First-principles data

At the r2SCAN ΔSCF on r2SCAN+rVV10 geometries level, a surface In atom (bonded to 3 O, and to F of the adsorbate; 0.7 Å below the adsorbate-free surface's top heavy atom) beside reacted NF3 (split into NO (with O from the slab, on O), F (on In and Zn) and 2 × F (on Ga)) on bare a-InGaZnO4 surface (adsorption density 0.86 nm⁻²) (remark: its lab check passed, but had no case like this; one small patch, and a learned potential made the glass; other products may be lower) shows a core-level In 3d5/2 binding-energy shift (relative to the substrate's own line) of 0.85 eV, an initial-state part of the In 3d5/2 shift (relative to the substrate's own line) of 0.59 eV and a final-state (screening) part of the In 3d5/2 shift (relative to the substrate's own line) of 0.26 eV.